DFT results

ordered Cs$_{0.5}$Na$_{0.5}$CdSb (P-3m1) was studied in DFT-PBEsol, where its electronic density of states near the Fermi level (within about 0.2 eV) equals 0.071 states/eV per atom, its arithmetic mean of the Voigt and Reuss shear moduli equals 15.82 GPa, its Young's modulus (Voigt–Reuss–Hill average) equals 39.63 GPa, its elastic stiffness constant C$_{11}$ equals 68.51 GPa, its elastic stiffness constant C$_{12}$ equals 22.21 GPa and its elastic stiffness constant C$_{13}$ equals 13.30 GPa. Cs$_{2}$CuF$_{4}$ (I4/mmm) was studied in DFT-r2SCAN, where its electronic density of states near the Fermi level (within about 0.2 eV) equals 0.059 states/eV per atom, its spin polarization ratio near the Fermi energy equals -100 % and its largest atomic spin magnetic moment equals 0.775 Bohr magnetons. Within DFT-HSE06, CdZn2BiSb (P-3m1) (-1.5% biaxial strain in the (0001) plane, other dimensions held) is found to have an electronic density of states near the Fermi level (within about 0.2 eV) of 0.231 states/eV per atom. Within r2SCAN-L, Ga$_{2}$AlSb$_{3}$ (F222) is found to have an electronic density of states near the Fermi level (within about 0.2 eV) of 0.360 states/eV per atom. W3As4 (I4/mmm) was studied in DFT-r2SCAN, where its electronic density of states near the Fermi level (within about 0.2 eV) equals 0.522 states/eV per atom. HfV$_{2}$C$_{2}$ (Immm) (on the lattice of TiV2C2) was studied in LAK, where its electronic density of states near the Fermi level (within about 0.2 eV) equals 0.329 states/eV per atom. Within DFT-HSE06, CoCuAl$_{4}$ (C2/m) is found to have an electronic density of states near the Fermi level (within about 0.2 eV) of 0.211 states/eV per atom. Within MS-PBEl, MgPtPd$_{2}$ (P4/mmm) is found to have an electronic density of states near the Fermi level (within about 0.2 eV) of 0.972 states/eV per atom and an average electron speed at the Fermi level of 3.867 10⁵ m/s. Within DFT-PBEsol, Co$_{4}$Al$_{3}$Si (P4/mmm) (at 10 GPa) is found to have an electronic density of states near the Fermi level (within about 0.2 eV) of 0.527 states/eV per atom, a spin polarization ratio near the Fermi energy of 15.77 %, a largest atomic spin magnetic moment of 0.400 Bohr magnetons, a spin-orbit-induced magnetic anisotropy energy (positive for an easy axis) of 0.000 meV atom⁻¹, a K$_{MCA}$ (> 0 for an easy axis) of 0.002 MJ/m³ and an orbital part of the moment on the most strongly magnetic element of 0.006 Bohr magnetons. Ca3MgZn2N2Sb2 (Pm) was studied in DFT-PBEsol, where its electronic density of states near the Fermi level (within about 0.2 eV) equals 0.094 states/eV per atom. Within rev-vdW-DF2, BaRh$_{3}$Cd$_{2}$ (P6/mmm) is found to have an electronic density of states near the Fermi level (within about 0.2 eV) of 1.261 states/eV per atom. Zn$_{3}$Al$_{4}$Ga (R-3m) (+1.2% shear strain between [1-100] and [11-20]) was studied in optB88-vdW, where its electronic density of states near the Fermi level (within about 0.2 eV) equals 0.341 states/eV per atom, its strain energy equals 0.245 meV atom⁻¹ and its tangential stress equals 0.348 GPa.